Computed values

wz-CdS (P6_3mc) with Br substituting on 6.25% of the S sites, 1.2×10²¹ cm⁻³, periodic doping, neutral charge state, lattice vectors held at pristine r2SCAN+rVV10 values, SOC off by HSE06 on r2SCAN geometries (remark: this method missed its lab check) → computed band gap change of the undoped host at the same electron concentration in a jellium background -0.145 eV, blue shift of the absorption edge of the undoped host at the same electron concentration in jellium 1.536 eV, Drude effective mass of the pure host with as many conduction electrons on a homogeneous positive background 0.469 m₀, unscreened ω$_{p}$ of the jellium-compensated pristine host at equal electron concentration 1.92 eV
ZnTe (F-43m) with 6.25% of the Te atoms replaced by Br (1.1×10²¹ cm⁻³), periodic doping, neutral charge state, lattice vectors held at pristine r2SCAN+rVV10 values, SOC off by TASK on r2SCAN geometries (remark: the same calculation in HSE06 missed its lab check) → computed band gap change of the undoped host at the same electron concentration in a jellium background -0.040 eV
InAlP$_{2}$ in the P-4m2 structure with 12.5% Zn occupancy of the In sublattice (1.4×10²¹ cm⁻³), chemically ordered alloy, periodic neutral impurities, r2SCAN lattice of the undoped host, spin-orbit coupling neglected by LAK on r2SCAN geometries (remark: the same calculation in HSE06 missed its lab check) → computed band-gap change ΔE$_{g}$ for jellium hole doping of the pure host to the same carrier concentration 0.048 eV, optical effective mass of the undoped host with the same number of holes in a jellium background 0.740 m₀, unscreened plasma energy E$_{p}$ of the host crystal with the same hole density compensated by jellium instead of dopant ions 1.59 eV
heavily doped CdTe (F-43m) with 6.25% substitution of Cd by Li ([Li] = 9.0×10²⁰ cm⁻³), periodic doping, neutral charge state, lattice vectors held at pristine r2SCAN+rVV10 values, SOC off by LAK on r2SCAN geometries (remark: the same calculation in HSE06 missed its lab check) → computed band-gap change ΔE$_{g}$ for jellium hole doping of the pure host to the same carrier concentration 0.014 eV, optical band gap widening (undoped host, same hole concentration, jellium background) 0.385 eV, optical effective mass of the undoped host with the same number of holes in a jellium background 0.649 m₀, unscreened plasma energy E$_{p}$ of the host crystal with the same hole density compensated by jellium instead of dopant ions 1.39 eV